Computed values

r2SCAN meta-GGA predicts that SrCu2Ga (R-3m) has a Tc (μ* = 0.10) of 0.81 K and a Tc (μ* = 0.16) of 0.18 K.
r2SCAN meta-GGA predicts that antiperovskite Lu3InN has a Tc (μ* = 0.10) of 0.00 K and a Tc (μ* = 0.16) of 0.00 K.
r2SCAN meta-GGA predicts that Ru2B3 (ruthenium boride) (P6_3/mmc) has a Tc (μ* = 0.10) of 0.00 K and a Tc (μ* = 0.16) of 0.00 K.
r2SCAN meta-GGA predicts that the Yb-Ir-In compound YbIrIn5 (P4/mmm) has a Tc (μ* = 0.10) of 0.00 K and a Tc (μ* = 0.16) of 0.00 K.